Simulation summary

GGA-PBEsol predicts that trigonal Ru6Ir (P-3m1) (+0.8% biaxial strain in the (10-10) plane) has a cell volume per atom of 13.6 Å³ per atom. GGA-PBE gives Sc7InN8 (C2/m) (-0.5% biaxial strain in the (010) plane) a cell volume per atom of 11.6 Å³ per atom.